According to r²SCAN+rVV10 shifted to the HSE06 gap, C15H15N5O2 [P-1] has a linear absorption coefficient (direct transitions, 589 nm) of 5.7 per μm.
At the r²SCAN shifted to the HSE06 gap level, Na(O2)2 [P4/mbm] shows a linear absorption coefficient (direct transitions, 589 nm) of 13 per μm.
At the r²SCAN+U shifted to the HSE06 gap level, NaAg2UCl8 [P-1] shows a linear absorption coefficient (direct transitions, 589 nm) of 6.3 per μm.
According to r²SCAN+rVV10 shifted to the HSE06 gap, Ca3PbPo4 [Pmmm] has a linear absorption coefficient (direct transitions, 589 nm) of 14 per μm.
According to r²SCAN+U shifted to the HSE06 gap, BaYFe2O5 [P4/mmm] has a linear absorption coefficient (direct transitions, 589 nm) of 30 per μm.
According to r²SCAN+rVV10 shifted to the HSE06 gap, BaSnOTe [Pnma] has a linear absorption coefficient (direct transitions, 589 nm) of 9.8 per μm.
At the r²SCAN+rVV10 shifted to the HSE06 gap level, CsAgYBr6 [C2] shows a linear absorption coefficient (direct transitions, 589 nm) of 16 per μm.
At the r²SCAN shifted to the HSE06 gap level, Ba3AgSi2O8 [C2/m] shows a linear absorption coefficient (direct transitions, 589 nm) of 22 per μm.
According to r²SCAN shifted to the HSE06 gap, Li4Cu3CrO8 [R-3m] has a linear absorption coefficient (direct transitions, 589 nm) of 28 per μm.
According to r²SCAN shifted to the HSE06 gap, Sr2RhSnO6 [P21/c] has a linear absorption coefficient (direct transitions, 589 nm) of 43 per μm.
According to r²SCAN shifted to the HSE06 gap, NaBC [P-6m2] has a linear absorption coefficient (direct transitions, 589 nm) of 11 per μm.
At the r²SCAN shifted to the HSE06 gap level, Ca2SnRuO6 [P2_1/c] shows a linear absorption coefficient (direct transitions, 589 nm) of 12 per μm.
At the r²SCAN shifted to the HSE06 gap level, Ca6VN5 [P6_3/mcm] shows a linear absorption coefficient (direct transitions, 589 nm) of 20 per μm.
At the r²SCAN+rVV10 shifted to the HSE06 gap level, SbICl4 [P1] shows a linear absorption coefficient (direct transitions, 589 nm) of 22 per μm.
At the r²SCAN+rVV10 shifted to the HSE06 gap level, RbCuUTe3 [Cmcm] shows a linear absorption coefficient (direct transitions, 589 nm) of 4.8 per μm.
According to r²SCAN+rVV10 shifted to the HSE06 gap, AsS2 [C2/m] has a linear absorption coefficient (direct transitions, 589 nm) of 4.1 per μm.